First-principles data

| Crystal | Symmetry | Case | Functional | Remark | Substitutional energy [eV] |
|---|---|---|---|---|---|
| CaYAgCu | F-43m | lead dopant on a silver site (PbAg), sublattice concentration 1/8 | SG4 | doubtful | -0.73 |
| Hf₂PdSi₂ | Immm | arsenic dopant on a silicon site (AsSi), sublattice concentration 1/16 | r²SCAN+SOC | - | 0.17 |
| Mo3Ni | Pm-3n | Pd substituting for Ni, 1 in 8 | optPBE-vdW | doubtful: it includes the strain energy of another functional's geometry | 0.21 |
| NaScPb₂O₆ | R3 | indium dopant on a lead site (InPb) (site 1 of 2), sublattice concentration 1/6 | LDA | doubtful: it includes the strain energy of another functional's geometry | 0.16 |
| YAgSSe | P2₁ | arsenic dopant on a selenium site (AsSe), sublattice concentration 1/8 | SevenNet-l3i5 (machine-learned potential) | - | 1.66 |
| ordered Ga₀.₄Al₀.₆P | C2 | germanium dopant on an aluminum site (GeAl) (site 2 of 2), sublattice concentration 1/9 | PBEsol+D3(BJ) | doubtful: it includes the strain energy of another functional's geometry | 1.83 |
| SnTe2 | Pa-3 | I substituting for Te, 1 in 16 | optPBE-vdW | doubtful: it includes the strain energy of another functional's geometry | -0.72 |
| CaGe₂O₅ | Pbam | cadmium dopant on a germanium site (CdGe) (5-fold site), sublattice concentration 1/8 | SCAN | doubtful: it includes the strain energy of another functional's geometry | 5.36 |
| Cu₃Ge | P6₃/mmc | lithium dopant on a copper site (LiCu), sublattice concentration 1/18 | r2SCAN | - | -0.59 |
| B1 TiC | - | ruthenium dopant on a titanium site (RuTi), sublattice concentration 1/16 | HSE06 | - | 3.79 |
| high-pressure δ-V₂O₅ | - | lead dopant on a vanadium site (Pb_V), sublattice concentration 1/8 | r²SCAN+SOC | - | 7.90 |
| La₃Cu₂Al₃ | P2₁/m | zinc dopant on a copper site (ZnCu), sublattice concentration 1/8 | r2SCAN | - | -0.31 |
| Ca₃Cu₄ | R-3 | iron dopant on a copper site (FeCu) (site 1 of 3), sublattice concentration 1/16 | r2SCAN | doubtful | 1.31 |
| NbSeO₅ | P1 | bismuth dopant on a niobium site (BiNb) (6-fold site), sublattice concentration 1/4 | HSE06 | - | 7.71 |
| SrFe₂OSe₂ | Pmmn | phosphorus dopant on a selenium site (PSe), sublattice concentration 1/8 | r2SCAN | not the ground state | 1.34 |
| YSiO | R-3m | arsenic dopant on a silicon site (AsSi), sublattice concentration 1/14 | PET-OMat-S (machine-learned potential) | - | 0.04 |
| ilmenite-type ZnSiO₃ | R-3 | nickel dopant on a zinc site (NiZn), sublattice concentration 1/8 | r²SCAN+rVV10 | - | 1.00 |
| Sr₃InO | Pm-3m | tin dopant on an indium site (SnIn), sublattice concentration 1/7 | vdW-DF2 | doubtful: it includes the strain energy of another functional's geometry | -0.95 |
| Na₂AgP | Cmcm | mercury dopant on a sodium site (HgNa), sublattice concentration 1/16 | r²SCAN+D3(BJ) | - | 1.55 |
| SrCa₂WN₄ | Pmn2₁ | potassium dopant on a strontium site (KSr), sublattice concentration 1/4 | BLYP | doubtful: it includes the strain energy of another functional's geometry | 3.07 |
| CdInSbSe | R3m | Ga substituting for Cd, 1 in 7 | HSE06 | doubtful: it includes the strain energy of another functional's geometry | 1.21 |
| Ti₆Pt₇Al₁₆ | Fm-3m | zirconium dopant on a titanium site (ZrTi), sublattice concentration 1/6 | MACE-MPA-0 (machine-learned potential) | - | -0.49 |
| NbW2MoTe8 | Pmm2 | I substituting for Te (next to 1 Nb and 2 W), 1 in 16 | r²SCAN+rVV10 | - | -0.22 |
| GaAl3As4 | P3m1 | Pb substituting for Al (site 2 of 3), 1 in 12 | r²SCAN+rVV10 | doubtful: it includes the strain energy of another functional's geometry | 2.30 |
| Sr₂SbBr | R-3m | selenium dopant on an antimony site (SeSb), sublattice concentration 1/7 | OFR2 | doubtful: it includes the strain energy of another functional's geometry | -1.42 |
| Pd₃Te₈ | R-3 | tin dopant on a palladium site (SnPd), sublattice concentration 1/9 | OFR2 | doubtful: it includes the strain energy of another functional's geometry | 1.15 |
| Al₆C₃N₂ | R-3m | tellurium dopant on a nitrogen site (TeN), sublattice concentration 1/8 | LDA | doubtful: it includes the strain energy of another functional's geometry | 6.36 |
| LaPt₃Sn | P2 | gallium dopant on a tin site (GaSn), sublattice concentration 1/6 | HSE06 | doubtful: it includes the strain energy of another functional's geometry | -0.25 |
| Y₅Ru₂Ga | Fmmm | germanium dopant on a gallium site (GeGa), sublattice concentration 1/4 | r²SCAN+rVV10 | - | -0.58 |
| Mg₂LaNbN₄ | Pmn2₁ | praseodymium dopant on a lanthanum site (PrLa), sublattice concentration 1/4 | SevenNet-l3i5 (machine-learned potential) | - | 0.28 |
| rhombohedral LaGaO3 | R-3c | V substituting for Ga, 1 in 8 | r2SCAN | - | -1.25 |
| Mg₂IrAl₃ | R-3m | silver dopant on an iridium site (AgIr), sublattice concentration 1/8 | r2SCAN | - | 2.27 |